DFT results

(CH3)2NNH2* dissociation into N(CH3)2* and NH2* on Ir(111) with 7.8 preadsorbed NH per nm², A = 1.03 nm²; optB88-vdW//rev-vdW-DF2 (remark: the same calculation in rev-vdW-DF2 missed its lab check on clean surfaces' barriers; the layer has a lower arrangement that the search missed; any barrier to entering the layer is left out); energy of the transition state relative to the gas-phase reactant -0.07 eV
the reaction MoO2(acac)2* → MoO2(acac)* + acac* on Mo(321) precovered with 9.0 NH per nm², 1.67 nm² cell, acac: acetylacetonate; RPBE//rev-vdW-DF2 (remark: the barrier may be far too high, as the path may not begin at the reactant's lowest pose; the surface itself rearranges; the layer rearranges into a higher form than its reference, and a lower one may exist; the search may have missed a lower arrangement of the layer; any barrier to entering the layer is left out; only an estimate, as no saddle converged); energy of the transition state relative to the gas-phase reactant 0.80 eV